First-principles data

With vdW-DF-cx, we obtain for the (0 1 0) facet of Cl2H3Rb5 [C2/m, No. 12] (thickness t = 4.3 Å) (remark: doubtful: the pseudopotential, basis or grid may have caused an error) a computed smallest direct gap of 3.747 eV.
With DFT (r2SCAN), we obtain for neutral V_Zn (next to 3 Pd and 9 Zn) in PdZn5 [P-62m, No. 189] (36-atom supercell, Pd-rich conditions) a formation energy of 0.6 eV.
With hybrid DFT (HSE06), we obtain for the (010) surface of TaW3Mo4 [Immm] (6.7 Å film) (remark: doubtful: it includes the strain energy of another functional's geometry) a surface energy of 3.5 J/m².
With rev-vdW-DF2, we obtain for the (1 1 0) facet of AsBaCu [I41md, No. 109] (thickness t = 4.7 Å) an electron affinity of 3.0 eV.
Calculations on Sc2SiTe [R-3m, No. 166] with DFT-PBEsol yield a density of states within about 0.4 eV of the Fermi level of 0.274 states/eV per atom.
Calculations on Cd_In (site 1 of 5) in GaIn5PSb5 [Cm, No. 8] (1 in every 15 substituted) with hybrid DFT (HSE06) yield a computed gap between filled and empty levels of 0.000 eV.
Calculations on HfRhCuAl [F-43m] with MACE-MPA-0 (machine-learned potential) yield a bulk modulus of 154 GPa.
Calculations on the (0001) facet of Ir3Ti [P63/mmc, No. 194] (thickness t = 8.8 Å) with SG4 yield a work function of 4.9 eV.
With r²SCAN+rVV10, we obtain for AlSiTa4 [P4/mcc, No. 124] a density of states within about 0.4 eV of the Fermi level of 0.549 states/eV per atom.
With DFT (LDA), we obtain for neutral V_S (next to 2 Sn and 1 Ti) in a sheet of S8Sn2TaTi (periodic cell with 36 atoms) a work function of 6.0 eV.
Calculations on CaNbO3 [R3c, No. 161] with DFT-PBEsol yield a density of states within about 0.4 eV of the Fermi level of 0.332 states/eV per atom.
With DFT (LDA), we obtain for Pt7AlGe2 [I4/mmm] a density of states within about 0.2 eV of the Fermi level of 0.442 states/eV per atom.
With TM, we obtain for neutral H_i in Pt2Ta [Immm, No. 71] (27-atom supercell, Ta-rich conditions) (remark: doubtful: it includes the strain energy of another functional's geometry) a formation energy of 0.5 eV.
Calculations on a (010) film of ScHfAu4 (about 9 Å thick ({100} on the underlying tetragonal axes), with Pt for the outermost Au) with WC yield a work function of 3.8 eV.
Calculations on MnPtSe4 [P2/m, No. 10] with rev-vdW-DF2 yield a shear modulus (Hill average) of 22.68 GPa, a Young's modulus (Hill average) of 58.05 GPa, a largest spin moment on one atom of 2.832 μB and a Poisson's ratio (Hill average) of 0.280.
With DFT (r2SCAN), we obtain for the (11-20) facet of dibarium nitride [R-3m, No. 166] (thickness t = 7.9 Å) (remark: doubtful: it includes the strain energy of another functional's geometry) a surface energy of 0.2 J/m².
Calculations on neutral V_Si (site 1 of 2) in Ge3Si2Sn [P-4m2, No. 115] (24-atom supercell, referenced to the pure elements) with r²SCAN+rVV10 (remark: doubtful: it includes the strain energy of another functional's geometry) yield a formation energy of 2.9 eV.
With DFT-PBEsol, we obtain for neutral V_Pt in AuCu5Pt2 [I4/mmm, No. 139] (periodic cell with 32 atoms) a density of states within about 0.4 eV of the Fermi level of 0.410 states/eV per atom.
With MACE-MPA-0 (machine-learned potential), we obtain for the (1 1 0) facet of CuIrO4 [I41md, No. 109] (thickness t = 6.6 Å) a surface energy of 0.8 J/m².
Calculations on neutral Ga_Al in Al2GaY8 [P-1, No. 2] (periodic cell with 33 atoms) with DFT (r2SCAN) yield a mean outward shift of the defect site's first shell of neighbours of -0.013 Å and a largest shift of a host atom of 0.091 Å.
Calculations on AgCd2Y [Imm2, No. 44] with DFT (r2SCAN) yield an elastic Debye temperature of 208.1 K.
Calculations on neutral V_Mo (site 2 of 5) in Mo5N4W3 [Pmm2, No. 25] (periodic cell with 24 atoms) with DFT (r2SCAN) yield a mean outward shift of the defect site's first shell of neighbours of -0.012 Å and a largest shift of a host atom of 0.130 Å.
Calculations on CNO2Sc4 [I4/mmm, No. 139] with DFT-PBEsol yield a density of states within about 0.4 eV of the Fermi level of 0.194 states/eV per atom.
With r²SCAN+SOC, we obtain for neutral V_Mo (site 1 of 2) in Mo5NbPt2 [P-4m2, No. 115] (periodic cell with 32 atoms) a density of states within about 0.4 eV of the Fermi level of 0.989 states/eV per atom.